Computed values

With r2SCAN+rVV10, we obtain for zinc-blende-type Al0.75Sc0.25N alloyed with Mg and Zr at cation fractions of 2.08% and 2.08%, respectively (stress-free, one quasi-random Al34Sc12ZrMgN48 cell) an effective coordination number of Zr of 4.0, a mean bond length of Zr of 2.060 Å, an effective coordination number of N of 3.8 and a mean bond length of N of 1.941 Å.
Calculations on non-polar orthorhombic (Pbcn) ZrO2 with S on 6.25% of the anion sites (stress-free, Zr32O60S4 cell) with r2SCAN+rVV10 yield an effective coordination number of Zr of 5.5, a mean bond length of Zr of 2.109 Å, an effective coordination number of O of 2.9, a mean bond length of O of 2.105 Å, an effective coordination number of S of 3.9 and a mean bond length of S of 2.572 Å.